DFT results

UPdSi in Pnma was studied in DFT-r2SCAN, where its formation energy from the elements equals -0.65 eV per atom. Within DFT-r2SCAN, La7Ni2Te2 in Imm2 is found to have an average net Bader charge per La atom of 0.92 e, an average net Bader charge per Ni atom of -1.79 e and an average net Bader charge per Te atom of -1.43 e. Within DFT-r2SCAN, Nd<sub>3</sub>Co<sub>3</sub>Ga in Cmcm is found to have a Fermi-level DOS projected onto Nd 5d orbitals (per eV per Nd atom) of 0.64, a Fermi-level DOS projected onto Co 3d orbitals (per eV per Co atom) of 0.58, a Fermi-level DOS projected onto Ga 4s orbitals (per eV per Ga atom) of 0.040 and a Fermi-level DOS projected onto Ga 4p orbitals (per eV per Ga atom) of 0.54. CeAgAsO in P4/nmm was studied in DFT-r2SCAN, where its quasi-static Q<sub>LSPR</sub> (−ε<sub>1</sub>/ε<sub>2</sub>) at 633 nm equals 0.70, its solar absorptance α<sub>s</sub> (opaque) equals 51 %, its daylight transmission at 10 nm thickness equals 67 %, its bandwidth of hyperbolic dispersion equals 0.00 eV and its average interband ε₂ between 800 and 2500 nm equals 31. Within r2SCAN+rVV10, MgSb<sub>2</sub>Te<sub>4</sub> in R-3m is found to have an average net Bader charge per Mg atom of 1.62 e, an average net Bader charge per Sb atom of 0.65 e and an average net Bader charge per Te atom of -0.73 e. CeAgCl<sub>5</sub> in C2/c was studied in r2SCAN+rVV10, where its nearest-neighbour bond length d(Ag–Cl) equals 2.55 Å and its nearest-neighbour bond length d(Ce–Cl) equals 2.59 Å. Within DFT-r2SCAN, Ba<sub>5</sub>Rh<sub>2</sub>Ag in I4/mcm is found to have a real dielectric function ε<sub>1</sub>(633 nm) of -0.66 and a dielectric loss factor ε″ at 633 nm wavelength of 18. CoNi15Al4 in P4/mmm was studied in DFT-r2SCAN, where its Fermi-level DOS projected onto Co 3d orbitals (per eV per Co atom) equals 1.04, its Fermi-level DOS projected onto Ni 3d orbitals (per eV per Ni atom) equals 0.57 and its Fermi-level DOS projected onto Al 3p orbitals (per eV per Al atom) equals 0.14. Within DFT-r2SCAN, CaPd4In8 in I4/mmm is found to have an elastic stiffness C11 of 150 GPa, an elastic stiffness C12 of 65.3 GPa, an elastic stiffness C13 of 56.6 GPa, an elastic stiffness C33 of 143 GPa, an elastic stiffness C44 of 31.7 GPa and an elastic stiffness C66 of 32.7 GPa. Within r2SCAN+rVV10 shifted to the HSE06 gap, K3Ba2US6 in C2/m is found to have a refractive index in the long-wavelength limit of 2.05, an optical dielectric constant of 4.20, a refractive index n (λ = 589 nm) of 2.14, a long-wavelength birefringence of 0.070, an optical anisotropy Δn (589 nm) of 0.084 and an Abbe no. of 14. NpF<sub>5</sub> in C2/c was studied in r2SCAN+rVV10, where its nearest-neighbour bond length d(Np–F) equals 2.00 Å. Within r2SCAN+rVV10, Tl<sub>2</sub>PbHgBr<sub>4</sub> in C2/m is found to have a m<sub>e</sub>* at 10° from c of 0.40 m₀ and an effective electron mass m*<sub>e</sub> (⊥ to that direction) of 0.32 m₀. Er2CoSi2 in C2/m was studied in DFT-r2SCAN (remark: 4f moments left out), where its volume dependence of the magnetic moment, ∂ln m/∂ln V equals 1.54 and its bulk modulus −V(∂P/∂V) equals 107 GPa. Within DFT-r2SCAN, PaO(OH)Se in P2<sub>1</sub>/m is found to have a hole effective mass along the a axis of 0.33 m₀, a hole effective mass along the b axis of 0.44 m₀ and an effective mass of holes along c* of 1.1 m₀. K8HI4Br3 in R-3m was studied in r2SCAN+rVV10, where its magnitude of e²qQ/h at the Br site equals 18.4 MHz and its highest NQR transition frequency for Br equals 9.78 MHz. Zr<sub>2</sub>TiZn<sub>6</sub> in P6/mmm was studied in DFT-r2SCAN, where its Fermi-level DOS projected onto Zr 4d orbitals (per eV per Zr atom) equals 1.60, its Fermi-level DOS projected onto Ti 3d orbitals (per eV per Ti atom) equals 1.47 and its Fermi-level DOS projected onto Zn 3d orbitals (per eV per Zn atom) equals 0.022.